Simulation summary

Compound & Symmetry & System & Theory & Result \\
\hline
InSnI3 & R-3 & neutral Sn vacancy, 30-atom cell, from the pure elements & PET-OMAD-S (machine-learned potential) & E$_{form}$ 0.85 eV \\
Al5P2AsSb2 & Imm2 & (100) surface, 4.1 Å film & PBEsol & VBM depth below vacuum 5.59 eV \\
orthorhombic TaRhP & Pnma & (010) facet, film 5.6 angstroms in thickness & PBEsol & WF 4.68 eV \\
triclinic CdGeAsP & P1 & - & PBEsol & electronic DOS in a window of about ±0.4 eV centered on the Fermi energy 0.280 states/eV per atom; E$_{mix}$ (ref. CdGeP$_{2}$ and CdGeAs$_{2}$, both Cm) 3.950 meV/atom \\